DFT results

r2SCAN+D3(BJ) predicts that a 2D sheet of trigonal InSiTe3 (P-31m, no. 162) (thickness 1 layer) has a cleavage energy of 0.28 J/m2. r2SCAN+rVV10 predicts that a 2D sheet of hexagonal AlB2N3 (P63/mcm, no. 193) (N = 3 layers) has a cleavage energy of 0.31 J/m2. PET-OMAD-S+D3(BJ) (machine-learned potential) predicts that a 2D sheet of rhombohedral CuP2BiSe6 (R-3, no. 148) (thickness 1 layer) has a cleavage energy of 0.56 J/m2. HSE06+D3 gives a 2D sheet of monoclinic MgMoF6 (C2/m, no. 12) (N = 2 layers) a cleavage energy of 0.23 J/m2.